Computed values

Q: What does HSE06 on r2SCAN geometries give for an O atom (neighbours Ga at 1.84 Å (which has 4 O), In at 2.10 Å (4 O), In at 2.14 Å (4 O); 3.48 Å from the defect) at an O vacancy (charge 0; the missing O was bonded to 3 In and 1 Zn; nearest metals In at 1.7 Å, Zn at 2.0 Å, In at 2.5 Å, In at 2.9 Å and In at 2.9 Å) in InGaZnO4 (amorphous, low density, 5.53 g/cm³) (remark: such values missed their lab check; a learned potential made the glass)?
A: The ¹⁷O quadrupolar coupling constant C_Q is 5.78 MHz and the ηQ is 0.24.